DFT results

1. C (Fd-3m), Al on C's site next to Al on C's site, charge +1, spin 1/2, about Cs symmetry, nucleus: C with 3 C at 1.49 to 1.63 Å and 2 Al at 1.79 to 2.26 Å, 4.17 Å from the atom with the most spin: r2SCAN on HSE06 geometries (remark: in a test radical the isotropic part was over 25% off the all-electron value) carbon-13 contact hyperfine coupling 10.0 MHz, axial component b of the carbon-13 hyperfine tensor (A∥ = a + 2b) 4.73 MHz
2. 3C-SiC, Fe-on-Si substitution (FeSi), 3C polytype, charge -1, spin 5/2, about Td symmetry, nucleus: C with 3 Si at 1.85 Å and 1 Fe at 2.00 Å, 2.0 Å from the atom with the most spin, mean of 4 alike: r2SCAN on HSE06 geometries (remark: in a test radical the isotropic part was over 25% off the all-electron value) carbon-13 contact hyperfine coupling 4.93 MHz, axial component b of the carbon-13 hyperfine tensor (A∥ = a + 2b) 3.03 MHz